Computed values

1. La3CuSnSe7 in No. 173, biaxially strained by -1% in the (0001) plane: PET-OMAD-S (machine-learned potential) E(ε) − E(0) 1.139 meV/atom, mean in-plane stress σ∥ (positive = tensile) -0.679 GPa
2. RuCo3Ni3 in No. 160, +2.25% biaxial strain in (0001), no Poisson relaxation: r2SCAN (remark: doubtful: the average over energy may be far from the value at the Fermi level itself, and can even change the other way) mean density of states in a window of roughly ±0.2 eV centred on EF 1.139 states/eV per atom
3. HfNbMn3Ge4 in No. 42: r2SCAN (remark: doubtful: it includes the strain energy of another functional's geometry) E_f -0.25 eV atom⁻¹
4. tetragonal YC2 in I4/mmm, +2% uniaxial strain along [110]: PBEsol+SOC mean density of states in a window of roughly ±0.2 eV centred on EF 0.250 states/eV per atom, Fermi-surface average of vF 9.385 10⁵ m/s, E(ε) − E(0) 3.372 meV/atom, uniaxial stress (tension positive) 3.968 GPa